Compound & Space group & System & Method & Remark & Result \\
\hline
cubic boron arsenide & F$\bar{4}$3m & He$_{\mathrm{i}}$, ground-state configuration along the migration path & r²SCAN & not checked against measurements & isotropic elastic dipole in charge state 0 (positive for lattice expansion) 4.3 eV \\
gallium phosphide & - & Ga$_{\mathrm{P}}$, lowest formation energy configuration for each q & HSE & not checked against measurements & triply degenerate eigenvalue of the elastic dipole tensor (q = -2, E$_{F}$ = E$_{v}$, > 0 for dilatation of the crystal) 5.1 eV \\
gallium arsenide & - & Mo$_{\mathrm{Ga}}$, lowest formation energy configuration for each q & DD-r2SCAN & - & triply degenerate eigenvalue of the elastic dipole tensor (q = +1, E$_{F}$ = E$_{v}$, > 0 for dilatation of the crystal) 2.5 eV \\
aluminum arsenide & - & H$_{\mathrm{i}}$–Te$_{\mathrm{As}}$ pair, lowest formation energy configuration for each q & r²SCAN & not checked against measurements & isotropic elastic dipole in charge state 0 (positive for lattice expansion) 5.9 eV \\